Crystal & Symmetry & Case & Theory & Remark & Result \\
\hline
rhenium & P63/mmc & shear plane (0001), shear direction [2-1-10], remaining stresses zero & r2SCAN meta-GGA & this method missed its lab check; in r2SCAN the structure is unstable, or nearly so, even before it's strained; earlier instabilities weren't tested & τ_ideal (true shear stress, first peak) 17.0 GPa; theoretical shear strength normalised by the shear modulus 0.103 \\
CdTe & F-43m & in shear on (001) along [110], other stresses relaxed & r2SCAN meta-GGA & this method missed its lab check & τ_ideal (true shear stress, first peak) 4.73 GPa; theoretical shear strength normalised by the shear modulus 0.236 \\
titanium aluminide & P4/mmm & CuAu-type (L1₀), relaxed shear in the (111)[11-2] slip system & DFT (PBEsol) & the same calculation in r2SCAN missed its lab check; in r2SCAN an instability sets in before the peak & τ_ideal (true shear stress, first peak) 5.71 GPa \\
gallium(III) nitride & F-43m & shear plane (111), shear direction [11-2], remaining stresses zero & RPBE & the same calculation in r2SCAN missed its lab check; another distortion may set in much earlier & τ_ideal (true shear stress, first peak) 16.3 GPa \\
TaAl3 & I4/mmm & D022 structure, in shear on (001) along [110], other stresses relaxed & DFT (PBEsol) & the same calculation in r2SCAN missed its lab check; in r2SCAN an instability sets in before the peak & τ_ideal (true shear stress, first peak) 16.6 GPa \\
palladium & Fm-3m & shear plane (111), shear direction [-1-12], remaining stresses zero & RPBE & the same calculation in r2SCAN missed its lab check; in r2SCAN an instability sets in before the peak & τ_ideal (true shear stress, first peak) 6.12 GPa \\
cadmium selenide & P63mc & wurtzite, (0001)[2-1-10] shear, all other stress components relaxed & r2SCAN meta-GGA & this method missed its lab check & τ_ideal (true shear stress, first peak) 2.37 GPa; theoretical shear strength normalised by the shear modulus 0.183 \\
titania & P42/mnm & rutile-type, (010)[001] shear, all other stress components relaxed & DFT (PBEsol) & the same calculation in r2SCAN missed its lab check; in r2SCAN an instability sets in before the peak & τ_ideal (true shear stress, first peak) 27.8 GPa \\
silicon nitride & P31c & α-Si3N4-type, shear plane (11-20), shear direction [0001], stress-free in all other components & RPBE & the same calculation in r2SCAN missed its lab check; the indices depend on the axes' setting, which may be turned 180° about c from the usual one & τ_ideal (true shear stress, first peak) 28.8 GPa \\
palladium monosilicide & Pnma & MnP-type phase, lattice parameters b < a < c, shear deformation in the (101)[010] system with relaxation of the other stresses & r2SCAN meta-GGA & this method missed its lab check & τ_ideal (true shear stress, first peak) 9.60 GPa; theoretical shear strength normalised by the shear modulus 0.114 \\
boron nitride & P63/mmc & layered hexagonal polymorph, sheared along [-12-10] on (10-10) planes, other stresses relaxed & r2SCAN+rVV10 & this method missed its lab check; in r2SCAN+rVV10 an instability sets in before the peak & τ_ideal (true shear stress, first peak) 95.6 GPa; theoretical shear strength normalised by the shear modulus 0.263 \\
gallium antimonide & F-43m & shear plane (111), shear direction [11-2], constant isotropic confining pressure 4 GPa, all other stresses relaxed, stress and strain zeroed after pressurization & DFT (PBEsol) & not checked against measurements & τ_ideal (true shear stress, first peak) 2.73 GPa; engineering shear strain at peak shear stress 21 % \\
InAs & F-43m & in shear on (001) along [110], other stresses relaxed & r2SCAN meta-GGA & this method missed its lab check & τ_ideal (true shear stress, first peak) 7.97 GPa; theoretical shear strength normalised by the shear modulus 0.207 \\
CuPd & Pm-3m & shear plane (110), shear direction [1-11], remaining stresses zero & DFT (PBEsol) & the same calculation in r2SCAN missed its lab check; so low a stress is rough, and there may be a later peak; in r2SCAN an instability sets in before the peak & τ_ideal (true shear stress, first peak) 1.29 GPa \\
Mo3Al & Pm-3n & Cr3Si-type, (011)[100] shear, other stress components relaxed & r2SCAN meta-GGA & this method missed its lab check & τ_ideal (true shear stress, first peak) 24.6 GPa; theoretical shear strength normalised by the shear modulus 0.220 \\
dimolybdenum carbide & Pbcn & ζ-Fe2N type, a < c < b, (010)[001] shear, other stresses relaxed & RPBE & the same calculation in r2SCAN missed its lab check; in r2SCAN an instability sets in before the peak & τ_ideal (true shear stress, first peak) 19.1 GPa \\
nickel monoaluminide & Pm-3m & shear plane (110), shear direction [001], constant isotropic confining pressure 4 GPa, all other stresses relaxed, stress and strain zeroed after pressurization & r2SCAN meta-GGA & not checked against measurements; in r2SCAN an instability sets in before the peak & τ_ideal (true shear stress, first peak) 20.2 GPa; engineering shear strain at peak shear stress 24.5 % \\
silicon carbide & P63mc & wurtzite, (0001)[1-100] shear, all other stress components relaxed & r2SCAN meta-GGA & this method missed its lab check & τ_ideal (true shear stress, first peak) 36.7 GPa; theoretical shear strength normalised by the shear modulus 0.222 \\
niobium disilicide & P6222 & C40 phase, pure shear stress on the (11-20) plane in the [0001] direction & r2SCAN meta-GGA & this method missed its lab check; in r2SCAN an instability sets in before the peak & τ_ideal (true shear stress, first peak) 24.0 GPa; theoretical shear strength normalised by the shear modulus 0.165 \\
disilicon dinitride oxide & Cmc21 & sinoite-type, c < b < a setting, (001)[010] shear, all other stress components relaxed & RPBE & the same calculation in r2SCAN missed its lab check & τ_ideal (true shear stress, first peak) 21.4 GPa \\
niobium metal & Im-3m & shear plane (110), shear direction [001], remaining stresses zero & RPBE & the same calculation in r2SCAN missed its lab check; in r2SCAN an instability sets in before the peak & τ_ideal (true shear stress, first peak) 15.2 GPa \\